| formula | space group | system | theory | remark | result |
|---|---|---|---|---|---|
| beta-Si3N4 | P63/m | Ag migration by the interstitial mechanism, path: the lowest for long-range travel along one line, charge 0 | GGA-PBEsol | the supercell may bias an open shell's anisotropy; not checked against measurements | lowest principal value of the saddle's elastic dipole less the ground state's orientation average (positive if it expands the crystal) -0.7 eV; middle principal value of the saddle's elastic dipole less the ground state's orientation average (positive if it expands the crystal) 0.3 eV; highest principal value of the saddle's elastic dipole less the ground state's orientation average (positive if it expands the crystal) 0.3 eV |
| P on Sn's site in free-standing monolayer 1T-SnS2 | - | - | r2SCAN+rVV10 | such values missed their lab check | transition level above valence band (0/-1) 1.60 eV; transition level below conduction band (0/-1) 0.36 eV; transition level relative to the vacuum level (0/-1) -5.52 eV |
| clean (100) surface of silicon with p(2×2) ordering of buckled dimers | - | surface Si atom (bonded to 3 Si, and to Ga of the adsorbate; 0.1 Å below the adsorbate-free surface's top heavy atom) beside reacted GaCl3 (split into Ga (on Si) and 3 × Cl (on Si)), adsorption density 0.85 nm⁻² | HSE06 ΔSCF on r2SCAN+rVV10 geometries | its lab check passed, but had no case like this; other products may be lower | core-level Si 2p3/2 binding energy (from the vacuum level of the adsorbate-free surface, calibrated to one measured line) 103.84 eV; core-level Si 2p3/2 binding-energy shift (relative to the substrate's own line) -0.45 eV |
| (110) surface of ZnF₂ | - | reaction Zn(NMe2)* + F* + HNMe2(g) → Zn(NMe2)2* + HF(g) at a top Zn atom (originally bonded to 5 F), simulation cell with a 1.65 nm² cross-section parallel to the surface | RPBE//r2SCAN+rVV10 | not checked against measurements; a state may be metastable | reaction energy of the ligand's uptake 0.51 eV |
| LiMg₂Tl | Fm-3m, no. 225 | r2SCAN lattice parameters and atomic positions | GGA-PBEsol | the lattice has imaginary phonons at 295 K in one or more functionals | ballistic conductance per area (across the (001) plane) 0.391 ×10¹⁵ S/m²; ballistic conductance per area (across the (110) plane) 0.389 ×10¹⁵ S/m²; ballistic conductance per area (across the (111) plane) 0.385 ×10¹⁵ S/m² |
| amorphous InGaZnO₄ | - | In atom (bonded to 6 O; 3.63 Å from the defect) at interstitial H (charge +1; as a hydroxyl; nearest metals Zn at 2.3 Å, In at 2.5 Å, In at 2.6 Å, Ga at 2.8 Å and Zn at 3.0 Å) | LAK on r2SCAN geometries | such values missed their lab check, which had only other elements; a learned potential made the glass | quadrupole coupling C_Q of ¹¹⁵In 112 MHz |
| gas-phase reaction SnCl2 → SnCl + Cl | - | - | a collision-limit estimate on r2SCAN-D4//PBE0-D3(BJ) | not checked against measurements; spin-orbit coupling is treated only roughly | log10 of an upper bound on the high-pressure rate constant in s⁻¹ (200 °C) -26.7; log10 of an upper bound on the high-pressure rate constant in s⁻¹ (300 °C) -19.3; log10 of an upper bound on the high-pressure rate constant in s⁻¹ (400 °C) -14.1 |
| a-Al₃O₃N | - | reaction Al-N + H2O → Al-OH + H-N of one molecule with one Al-N bond, at one 1.78 Å bond picked as typical, with the attacked Al bonded to 2 O and 2 N, and the leaving N to 4 Al at angles of 94°, 110° and 116° to the bond, before the molecule comes | r2SCAN+rVV10 | a learned potential made the glass | Bader charge of the attacked Al 2.43 e; Bader charge of the leaving N -2.39 e |